TASK predicts that N_O near the a-Al2O3/bixbyite In2O3(001) interface (distance to interface 1: 7.2 Å, bixbyite In2O3 side) (remark: one site in one model; the same calculation in HSE06 missed its lab check) has a transition level above valence band of bixbyite In2O3 (+2/0) of 0.68 eV and a transition level above valence band of bixbyite In2O3 (0/-1) of 1.34 eV.